Simulation summary

Formula; Symmetry; System; Functional; Remark; Result
Sc2Ge3Te6; Cm; substitutional arsenic impurity at the tellurium site (site 3 of 6), 1-in-18 replacement; r²SCAN+rVV10; -; DOS near EF (about ±0.4 eV) 0.166 states/eV per atom
La2Fe2GeSi; P4mm; neutral vacancy on the germanium sublattice, simulation box of 24 atoms; r2SCAN; -; DOS near EF (about ±0.4 eV) 0.925 states/eV per atom
Y8CoAu2; C2/m; -; r2SCAN; -; DOS near EF (about ±0.4 eV) 0.825 states/eV per atom
NbV4In; F-43m; neutral vanadium antisite on the indium site, simulation box of 24 atoms; HSE06; -; DOS near EF (about ±0.4 eV) 0.824 states/eV per atom
Ru2Co2CuAl5; P4/mmm; neutral ruthenium antisite on the aluminum site (next to 6 Al, 4 Cu and 4 Ru), simulation box of 40 atoms; LDA; -; DOS near EF (about ±0.4 eV) 0.559 states/eV per atom
HfTiNbN3; P3m1; substitutional carbon impurity at the nitrogen site (next to 3 Hf and 3 Nb), 1-in-27 replacement; HSE06; doubtful: the result may have an error that comes from the set-up or the analysis; DOS near EF (about ±0.4 eV) 0.279 states/eV per atom
hexagonal Mn3Sn; P63/mmc; Ge substituting for Sn, 1 in 6; r2SCAN; -; "DOS near EF (about ±0.4 eV) 0.743 states/eV per atom; spin polarisation of the electronic states near the Fermi level -46.73 %; net spin magnetisation per cell 67 μ_B; maximum spin magnetic moment on a single atom 3.819 μ_B"
Mg2TiIr5B2; P4/mbm; -; r2SCAN; doubtful; DOS near EF (about ±0.4 eV) 0.211 states/eV per atom
CoPtGe2; P2_1/m; substitutional ruthenium impurity at the cobalt site, 1-in-8 replacement; r2SCAN; -; DOS near EF (about ±0.4 eV) 0.298 states/eV per atom
Mg5Si3; I4/mcm; substitutional lead impurity at the magnesium site (5-fold site), 1-in-40 replacement; LDA; -; DOS near EF (about ±0.4 eV) 0.334 states/eV per atom
Mg3RhZn8; Cm; -; HSE06; -; DOS near EF (about ±0.4 eV) 0.186 states/eV per atom
Y2Pt4NiAl3; P-4m2; neutral vacancy on the platinum sublattice (site 3 of 3), simulation box of 30 atoms; PBEsol; -; DOS near EF (about ±0.4 eV) 0.540 states/eV per atom
Ga6Al2N7P; P3m1; neutral Ga vacancy (site 4 of 6), 48-atom cell; r²SCAN+D3(BJ); -; DOS near EF (about ±0.4 eV) 0.137 states/eV per atom
LaPtO4; P-1; -; r2SCAN; -; DOS near EF (about ±0.4 eV) 0.542 states/eV per atom
Ca6NiAs2; P-62m; neutral Ca vacancy (11-fold site), 27-atom cell; LDA; -; "DOS near EF (about ±0.4 eV) 0.598 states/eV per atom; net spin magnetisation per cell 0.000 μ_B; maximum spin magnetic moment on a single atom 0.000 μ_B"
Nb3WMo2; Cmmm; neutral niobium antisite on the molybdenum site, simulation box of 24 atoms; HSE06; -; DOS near EF (about ±0.4 eV) 0.655 states/eV per atom